Simulation summary

## carbon dioxide phase I, at 6 GPa
evGW0@PBEsol results
calculated lowest direct bandgap: 11.10 eV

## NaLaSn₂O₆ (P4/mmm)
SevenNet-l3i5+D3(BJ) (machine-learned potential) results
atomic volume: 13 Å^3/atom

## Ru₇Mo₃ (P6̄m2)
PET-OMat-S (machine-learned potential) results
G_H: 119.9 GPa
Young's modulus (Voigt–Reuss–Hill average): 313.2 GPa
C11: 423.1 GPa
C12: 215.0 GPa
C13: 164.2 GPa
C33: 497.3 GPa

## MnPd2In (Fm-3m)
r2SCAN results
magnetic moment: 1.1 Bohr magnetons per atom